| Compound | Symmetry | System | Method | Remark | Result |
|---|---|---|---|---|---|
| YFe2Ga2C | P4/mmm | - | rMS-RPBEl | - | E_form -0.33 eV atom⁻¹ |
| ZrTi2N | Cmmm | - | DFT (LDA) | - | lowest ω_opt(Γ) (< 0 if imaginary) 181.8 cm^-1 |
| H2Br3 | Fdd2 | - | rVV10 | doubtful: the k-mesh, or the interpolation on it, may be too coarse | mean nearest-neighbour distance 1.888 angstrom; lattice parameter a 2.647 angstrom; average distance from the Br site to its 2 nearest neighbors 2.647 angstrom |
| ZrNb3Ti4Ge4 | Amm2 | - | OFR2 | doubtful: it includes the strain energy of another functional's geometry | E_form -0.59 eV atom⁻¹ |
| MgCa4O5 | I4/m | - | DFT-PBEsol | - | elastic stiffness coefficient c13 62.70 GPa; elastic stiffness coefficient c33 229.9 GPa; elastic stiffness coefficient c44 81.54 GPa; Poisson's ratio (Hill) 0.220; aggregate compressional wave velocity VP 8.185 km/s; polycrystalline shear wave velocity 4.905 km/s |
| LaPdGaAl | R3m | - | DFT-r2SCAN | - | electronic density of states near the Fermi level (within about 0.2 eV) 0.597 states/eV per atom; mean magnitude of the group velocity on the Fermi surface 4.218 10⁵ m/s; unscreened plasma energy averaged over polarisation directions 4.165 eV; in-plane Drude plasma frequency 4.768 eV; c-axis Drude plasma frequency 2.566 eV; product of resistivity and electron mean free path, averaged over directions 16.56 10⁻¹⁶ Ω m² |
| ordered Sc3Al0.5Ga0.5Si2 | C2/m | +1.6% biaxial strain in the (001) plane | DFT-r2SCAN | - | lattice parameter a 5.688 angstrom; cell parameter along the b axis 14.55 angstrom; c lattice constant 5.576 angstrom; mass per unit volume 3.448 g/cm³; mean nearest-neighbour distance 2.763 angstrom; minimum first-shell distance around Al 2.724 angstrom |
| VMo2N3 | R32 | - | WC | - | electronic density of states near the Fermi level (within about 0.2 eV) 0.505 states/eV per atom |
| GdSnS | P4/nmm | - | DFT-PBEsol | - | electronic density of states near the Fermi level (within about 0.2 eV) 0.456 states/eV per atom; spin polarisation near the Fermi level -9.73 %; elastic stiffness coefficient c11 37.65 GPa; elastic stiffness coefficient c12 36.94 GPa; elastic stiffness coefficient c13 23.25 GPa; elastic stiffness coefficient c33 83.85 GPa |
| InAl3N3As | R3m | -0.75% biaxial strain in the (0001) plane | SCAN | - | electronic density of states near the Fermi level (within about 0.2 eV) 0.132 states/eV per atom |
| Rb2CrF4 | I4/mmm | - | OFR2 | - | calculated band gap 0.00 eV |
| Ga2AlAsSe2S | Cm | - | DFT (LDA) | - | E_form -0.64 eV atom⁻¹ |